Calculated properties

RhNi2Al4 in C2/m
functional: r2SCAN-L
density of states within about 0.4 eV of the Fermi energy: 0.238 states/eV per atom

CoPt3Ni4 in P4/mmm
functional: OFR2
density of states within about 0.4 eV of the Fermi energy: 1.296 states/eV per atom
spin polarization near the Fermi level: -48.13 %
maximum spin magnetic moment on a single atom: 1.872 Bohr magnetons